DFT results

PBE+D3(BJ) predicts that ordered PtS0.5SeTe0.5 (space group Pm, no. 6) (-3.6% isotropic strain within the (100) plane) has a lattice constant a of 5.233 Å, a lattice constant b of 3.655 Å, a lattice constant c of 6.323 Å, a density of 9.721 g/cm³, a mean distance to the nearest neighbour of 2.467 Å and a shortest distance from Pt to its first shell of neighbours of 2.369 Å. DFT (PBE) predicts that Nb2O5 (space group Pbam, no. 55) (-0.75% isotropic strain within the (010) plane) has a lattice constant a of 5.683 Å, a lattice constant b of 12.13 Å, a lattice constant c of 3.558 Å, a density of 3.601 g/cm³, a mean distance to the nearest neighbour of 1.855 Å and a shortest distance from Nb to its first shell of neighbours of 1.801 Å. In the lab, unstrained Nb2O5 (phase not stated) shows a density of 4.55 g/cm³.